We ran r2SCAN+rVV10 on an isolated Ru adatom on Cl-passivated Si(111) with one Cl per top-layer Si atom and found that its distance to the nearest Si atom (at the easiest hop's saddle) is 2.26 Å, its height above the clean surface's outermost atom (at the easiest hop's saddle) is -1.16 Å and its magnitude of its Hirshfeld spin moment (at the easiest hop's saddle) is 1.15 μB.